DFT results

Q: What does ωB97X-D3(BJ) (ωB97X-V for some structures) give for the gas-phase reaction MoOF4 + Si(CH3)(OSiH3)3 → MoO(CH3)F3 + SiF(OSiH3)3 (second reactant: a molecular model of a methyl; surface modeled: a low-k organosilicate) (remark: another of the model's groups binds in the highest saddle, which may lie too low)?
A: The activation entropy at 298 K and 1 bar (from separated reactants, singlet path) is -198.8 J/(mol K) and the zero-point contribution to the activation enthalpy (from separated reactants, singlet path) is 1.8 kJ/mol.

Task: estimate the HSE06 on r2SCAN geometries result for a Ga atom (bonded to 4 O at 1.82 to 1.93 Å) in amorphous phase of In-Ga-Zn-O with 3:1:2 cation stoichiometry (defect-free, quenched sample 5) (remark: such values missed their lab check; a learned potential made the glass; the sign means little, as η is near 1).
Answer: quadrupole coupling C_Q of ⁷¹Ga 16.7 MHz